Q: What does r2SCAN+rVV10 with HSE06 band edges give for the Mg_Cu defect in GaCuLa2Se5 (Cmc2_1) (remark: further charges may be stable)?
A: The (+/0) defect level above the top of the valence band is 1.39 eV and the (+/0) defect level below the bottom of the conduction band is 0.01 eV.

Q: What does DD-RSH-CAM give for the H_i defect in ZnCd3O4 (Pmn2_1)?
A: The (+/0) defect level above the top of the valence band is 1.90 eV and the (+/0) defect level below the bottom of the conduction band is 0.01 eV.

Task: estimate the r2SCAN+rVV10 with HSE06 band edges result for Te vacancy in Hg3TeS2 (Cc) (remark: further charges may be stable).
Answer: (2+/+) defect level above the top of the valence band 0.11 eV, (2+/+) defect level below the bottom of the conduction band 0.01 eV, (+/0) defect level above the top of the valence band 0.12 eV and (+/0) defect level below the bottom of the conduction band 0.00 eV

Q: What does hybrid DFT (HSE06) give for the Gd_Zr defect in Zr3GeO8 (I-42m) (Wyckoff position 2a (0, 0, 0)) (remark: 4f levels left out)?
A: The (+/-) defect level above the top of the valence band is 0.76 eV and the (+/-) defect level below the bottom of the conduction band is 4.97 eV.

Task: estimate the DFT (r2SCAN) result for the Mg_Hf–C_O center in monoclinic HfO2.
Answer: (2+/+) defect level above the top of the valence band 2.61 eV, (+/0) defect level above the top of the valence band 2.60 eV, (0/2-) defect level above the top of the valence band 2.95 eV and (2-/4-) defect level above the top of the valence band 3.07 eV

Task: estimate the PBE0 result for the V_F–Y_Ca center in CaF2 (Fm-3m).
Answer: (2+/+) defect level above the top of the valence band 7.38 eV, (+/0) defect level above the top of the valence band 8.07 eV and (0/-) defect level above the top of the valence band 9.55 eV

Q: What does DD-RSH-CAM give for the Hf_i defect in Hf3Sr2O8 (C2/m)?
A: The (4+/3+) defect level above the top of the valence band is 5.19 eV, the (4+/3+) defect level below the bottom of the conduction band is 2.45 eV, the (+/0) defect level above the top of the valence band is 6.44 eV, the (+/0) defect level below the bottom of the conduction band is 1.20 eV, the (0/-) defect level above the top of the valence band is 6.44 eV and the (0/-) defect level below the bottom of the conduction band is 1.20 eV.

Q: What does hybrid DFT (HSE06) give for the Ca_i defect in Ag2CaO4 (I4_1/a) (remark: further charges may be stable)?
A: The (2+/+) defect level above the top of the valence band is 1.22 eV, the (2+/+) defect level below the bottom of the conduction band is 1.26 eV, the (+/0) defect level above the top of the valence band is 1.67 eV and the (+/0) defect level below the bottom of the conduction band is 0.81 eV.

Q: What does r2SCAN with HSE06 band edges give for the Fe_Zr defect in Zr2N2Se (P6_3/mmc) (remark: further charges may be stable)?
A: The (0/-) defect level above the top of the valence band is 0.22 eV and the (0/-) defect level below the bottom of the conduction band is 0.94 eV.

Task: estimate the hybrid DFT (HSE06) result for the Ge_Se defect in Tl2GeSe3 (P-1) (Wyckoff 2i, at 0.48 0.6 0.74 in direct coordinates) (remark: further charges may be stable).
Answer: (2+/+) defect level above the top of the valence band 0.64 eV, (2+/+) defect level below the bottom of the conduction band 0.95 eV, (+/0) defect level above the top of the valence band 0.83 eV, (+/0) defect level below the bottom of the conduction band 0.76 eV, (0/2-) defect level above the top of the valence band 1.20 eV and (0/2-) defect level below the bottom of the conduction band 0.40 eV

Task: estimate the r2SCAN+rVV10 with HSE06 band edges result for interstitial Sb in YSbSe3 (P21/m) (remark: further charges may be stable).
Answer: (3+/0) defect level above the top of the valence band 0.67 eV, (3+/0) defect level below the bottom of the conduction band 0.67 eV, (0/-) defect level above the top of the valence band 0.89 eV and (0/-) defect level below the bottom of the conduction band 0.44 eV

Task: estimate the DFT (r2SCAN) result for Cl on O's site next to a vacancy of Zn in wurtzite ZnO (P63mc).
Answer: (+/0) defect level above the top of the valence band -0.13 eV and (0/-) defect level above the top of the valence band 0.27 eV

Q: What does DD-RSH-CAM give for Mg on Sc's site in ScInO3 (R-3)?
A: The (0/-) defect level above the top of the valence band is 1.76 eV and the (0/-) defect level below the bottom of the conduction band is 4.17 eV.

Q: What does DD-RSH-CAM give for the N_O defect in clinopyroxene MgCaGe2O6 (8f (0.14, 0.03, 0.01)) (remark: further charges may be stable)?
A: The (3+/+) defect level above the top of the valence band is 2.12 eV, the (3+/+) defect level below the bottom of the conduction band is 5.03 eV, the (+/0) defect level above the top of the valence band is 3.06 eV, the (+/0) defect level below the bottom of the conduction band is 4.10 eV, the (0/-) defect level above the top of the valence band is 3.54 eV and the (0/-) defect level below the bottom of the conduction band is 3.62 eV.

Task: estimate the r2SCAN+rVV10 with HSE06 band edges result for H vacancy in C7H6N4Zn (C2/c) (site 8f at 0.01 0.24 0.88).
Answer: (+/0) defect level above the top of the valence band 1.16 eV, (+/0) defect level below the bottom of the conduction band 4.03 eV, (0/-) defect level above the top of the valence band 4.23 eV and (0/-) defect level below the bottom of the conduction band 0.96 eV

Task: estimate the hybrid DFT (HSE06) result for the F_i defect in InF3 (R-3c).
Answer: (+/0) defect level above the top of the valence band 1.31 eV, (+/0) defect level below the bottom of the conduction band 5.14 eV, (0/-) defect level above the top of the valence band 2.54 eV and (0/-) defect level below the bottom of the conduction band 3.91 eV